With hybrid DFT (HSE06), we obtain for the (11-20) surface of LiNbO2 [R3m] (10.1 Å film) a calculated direct gap Eg,dir of 1.008 eV.